Ge4Se3Te in Pm; ωB97X; computed energy gap 4.47 eV
As₅Hf₂PY₄ in #8, uniaxial [010] strain of +1.2%; DFT-r2SCAN; density of electronic states g(E) within roughly 0.4 eV on either side of the Fermi level 0.267 states/eV per atom; strain energy per atom 1.438 meV/atom; σ_uniaxial (tensile > 0) 1.733 GPa
Sn4GaS8 in F-43m; DFT-PBEsol (remark: without LO-TO splitting); ω_max(Γ) 310 1/cm
Au₃V in #221, at the lattice parameters of VRh₃; vdW-DF-C09; elastic stiffness coefficient c12 465.6 GPa; elastic stiffness coefficient c44 123.2 GPa; largest on-site spin moment 2.595 μ_B; ν_H 0.451
I₃In, 2D slab; DFT (LDA); electron effective mass 0.93 m0
SnGeSe2 in Pmn21; r²SCAN+rVV10; mean atomic volume 25.3 Å³/atom
AgC₄CuN₆ in #38, (001)-plane biaxial strain: +2%, cell clamped out of plane; r²SCAN0; computed direct band gap 4.755 eV
Ba₄O₈RuTi in #65; v2-sregTM; magnetic moment per atom 0.14 μB per atom
Ca₂NiZn₂ in #71; DFT-PBEsol; formation enthalpy -0.21 eV/atom
Pt₂Se₅TeV in #8; DFT-PBEsol; frequency of the lowest Γ-point optical mode (negative values denote imaginary frequencies) 79.56 1/cm
TaRuCoGa in F-43m, -2% biaxial strain in the (111) plane; OFR2; density of electronic states g(E) within roughly 0.2 eV on either side of the Fermi level 0.374 states/eV per atom; ⟨v_F⟩ 3.228 10⁵ m/s; DOS spin polarization near E_F 97.90 %; largest on-site spin moment 0.899 μ_B; strain energy per atom 16.11 meV/atom; mean in-plane stress σ_∥ (positive = tensile) -8.958 GPa
C18H4Cl4As4S4 in P-1, -3% uniaxial strain along [001]; rVV10; mean atomic volume 15.8 Å³/atom
spinel GeNi₂O₄, uniaxial strain ∥ [110]: +3%, transverse dimensions constant; DFT-r2SCAN; magnetic moment per atom 0.57 μB per atom
C4Te6 in P21/c; LMBJ; electron effective mass 0.67 m0
In5AlAs4Sb2 in Pmm2; DFT-r2SCAN; formation enthalpy -0.34 eV/atom
TiTa2WS8 in P2/m; r²SCAN+D3(BJ); mean atomic volume 18.9 Å³/atom
Al₂Pt in #36; DFT (LDA); density of electronic states g(E) within roughly 0.2 eV on either side of the Fermi level 0.269 states/eV per atom
PdAu2AgIn2 in R3m; r²SCAN+rVV10; computed energy gap 0.00 eV
wurtzite AsIn in #186, (101̄0) plane strained biaxially by +1.6%; DFT-r2SCAN; strain energy per atom 4.698 meV/atom; mean in-plane stress σ_∥ (positive = tensile) 1.637 GPa
Mg₄Pb₃S₆Se in #160; DFT (LDA); hole effective mass m_h* harmonically averaged over directions 1.744 m0
Cd2HgO3 in C2/m, on the lattice of Mg2HgO3; DFT-r2SCAN; nearest-neighbor distance averaged over all atoms 2.209 Å; average distance from the Cd site to its 6 nearest neighbors 2.223 Å
BaSrMgGa2As4 in Cm; DFT-HSE06; computed energy gap 0.35 eV
HfPtSe₄ in #12; DFT (LDA); computed energy gap 0.00 eV
Ba2TlSbO6 in Fm-3m; PET-MAD-S 1.6 (machine-learned potential); mean atomic volume 15.0 Å³/atom